Calculated properties

Compound, Case, Theory, Remark, Initial-state oxygen 1s core-electron binding energy minus its mean value in the film without defects [eV], "O 1s binding energy shift without final-state effects, relative to the same atom in the absence of the defect [eV]"
amorphous InGaZnO4 of low density (5.53 g/cm³), "O atom (bonded to 3 Ga; 2.17 Å from the defect) at an O vacancy (charge +2; the missing O was bonded to 1 In, 1 Ga and 1 Zn; nearest metals Ga at 2.0 Å, Zn at 2.1 Å, In at 2.3 Å, Ga at 2.6 Å and Ga at 3.3 Å)", r2SCAN, "not checked against measurements; a learned potential made the glass; includes a lasting rearrangement of the glass; without the cell's charged background, about 0.2 eV higher per unit of positive charge; with the core hole its sign may differ", 1.06, 0.20